Computed values

- Mo(110) (clean surface), Si atom (bonded to N and 3 C) of intact adsorbed SiMe3(NMe2), coverage 0.89 per nm²: r2SCAN on r2SCAN+rVV10 geometries (remark: at best metastable, as a reacted form is lower) net Bader charge of the silicon atom in the ground state 2.84 e
- wurtzite GaN, interstitial W diffusion, path: the lowest for long-range travel within one plane, charge +3: DD-r2SCAN (remark: the supercell may bias an open shell's anisotropy; not checked against measurements) strain derivative of the migration barrier for biaxial strain in the (001) plane (tensile positive) -45 meV/%, (∂Em/∂ε)_min over orientations, uniaxial stress along [100], tension positive -73 meV/%, (∂Em/∂ε)_max over orientations, uniaxial stress along [100], tension positive 49 meV/%
- H interstitial near the amorphous HfO2/amorphous In3GaZn2O8 interface, 0.1 Å into the amorphous HfO2 from interface 2, bonded to 1 O at charge +1, bonded to 1 Hf + 1 In at charge -1: TASK (remark: one site in one model; a metastable level in HSE06; its depth differs with its charge; the same calculation in HSE06 missed its lab check) (0/-1) charge transition level above the a-In3GaZn2O8 VBM 0.41 eV
- gas-phase dissociation IrMeCl2 → IrMeCl + Cl: r2SCAN-D4//ωB97X-D3(BJ) (remark: not checked against measurements; a ground state's spin is unsure) dissociation energy at 0 K 3.92 eV
- bare Cu(111), ordered monolayer of the alkyne C14H26 (R-C≡CH → RCC* + ½ H2, R = dodecyl), 3.64 molecules per nm², 1 per cell: rev-vdW-DF2 (remark: this kind of calculation missed its lab check) molecular layer thickness, taken as the vertical distance from the uncoated surface's top atom to the layer's top atom, H not counted 11.5 Å
- single Ru adatom at a B step (with a triangular microfacet) of Ru(0001), with Ge in every third edge site: transition-state theory on r2SCAN+rVV10 with PBEsol's prefactor (remark: this method missed its lab check on barriers; the adatom is metastable, as it's lower once it enters or rearranges the surface; the program warned about an electronic state; functionals disagree on its spin; the slab's magnetism may be an artefact; the added element's arrangement is assumed) rate constant k(25 °C) per path for hops along the step's lower edge 1.2 s⁻¹, rate constant k(100 °C) per path for hops along the step's lower edge 320 s⁻¹, rate constant k(250 °C) per path for hops along the step's lower edge 200000 s⁻¹, rate constant k(400 °C) per path for hops along the step's lower edge 6.9e+06 s⁻¹
- a-Si3N4 with 4.3 NH2/nm² and 4.3 NH/nm², reaction N-H* + MoO2Cl2 → N-MoO2Cl* + HCl at a full inhibitor layer of acetic acid (bound by AcOH + NH2* → C2H3O2* + NH3; 4.3 per nm²), less one molecule per cell,, 1.16 nm² cell, gas at 10 Pa: transition-state theory on ωB97M-V//r2SCAN+rVV10 (remark: not checked against measurements; its edge-sharing tetrahedra may be unusually reactive; one patch of a glass that a learned potential made; the slab has a lower form; with estimated vibrations) log10 of the net turnover frequency in s⁻¹ at 250 °C, neglecting competing reactions 0.2, log10 of the net turnover frequency in s⁻¹ at 400 °C, neglecting competing reactions 0.2, log10 of the net turnover frequency in s⁻¹ at 550 °C, neglecting competing reactions 0.1
- wurtzite AlN with In on 25% of the cation sites, stress-free, one quasi-random Al36In12N48 cell: r2SCAN+rVV10 volume per cation site 22.98 Å3, axial ratio c/a 1.609, mean internal coordinate u 0.3805
- bare a-InGaZnO4, surface Zn atom (bonded to 3 O, and to N of the adsorbate; 1.2 Å below the adsorbate-free surface's top heavy atom) beside reacted Ti(NMe2)4 (split into C6H18N3Ti (on O and Zn) and C2H6N (on Ga)), coverage 0.86 per nm²: HSE06 ΔSCF on r2SCAN+rVV10 geometries (remark: its lab check passed, but had no case like this; one small patch, and a learned potential made the glass; other products may be lower) Zn 2p3/2 chemical shift referenced to the substrate's own Zn 2p3/2 line 0.31 eV
- HfO2 glass, one H2 molecule, at one cell's lowest site, centred 2.14 Å from the nearest atom of the undisturbed glass, closest contact H to O 2.08 Å, at rest: r2SCAN+rVV10 (remark: a learned potential made the glass; bonds of the glass change; for the intact gas, which may also react with the glass) harmonic vibrational frequency of the guest's highest mode with the glass atoms frozen 4260 cm⁻¹, guest harm. vib. freq. (2nd highest, glass fixed) 720 cm⁻¹, 3rd highest guest harmonic frequency in the frozen-host approximation 620 cm⁻¹, 4th highest harmonic frequency of the guest (host atoms fixed) 550 cm⁻¹, 5th highest harmonic frequency of the guest (host atoms fixed) 490 cm⁻¹, 6th highest harmonic frequency of the guest (host atoms fixed) 390 cm⁻¹
- TaN in P-6m2, no. 187, bound C–vacancy pair, with the vacancy on the N site,: RPBE on rescaled r2SCAN geometries (remark: not checked against measurements) log10 of the vacancy-to-host-atom ratio at which half of the carbon is trapped at 100 °C -117.4, log10 of the vacancy-to-host-atom ratio at which half of the carbon is trapped at 400 °C -64.8, log10 of the vacancy-to-host-atom ratio at which half of the carbon is trapped at 800 °C -40.4
- ordered Hf0.5Zr0.5O2 in Pc, no. 7, Cu-on-Hf substitution (CuHf), polar orthorhombic phase, Hf and Zr in alternate (001) planes, charge 0, spin 3/2, about C1 symmetry, nucleus: O with 1 Cu at 2.03 Å, 1 Hf at 2.36 Å and 1 Zr at 2.37 Å, 2.03 Å from the atom with the most spin: DD-PBE0 on HSE06 geometries (remark: a lower, rearranged state exists) isotropic part of the ¹⁷O hyperfine tensor -29.0 MHz, ¹⁷O anisotropic HFCC A_aniso (A∥ = A_iso + 2A_aniso) -39.5 MHz, e²qQ/h for ¹⁷O -13.2 MHz, local spin population from Voronoi analysis 0.948 electrons